Within SG4, neutral v$_\text{N}$ (site 1 of 5) in InGa$_{5}$N$_{5}$As (#8) (36-atom cell, μ$_{i}$ = μ$_{i}$(pure element)) (remark: doubtful: it includes the strain energy of another functional's geometry) is found to have a formation energy of 1.55 eV.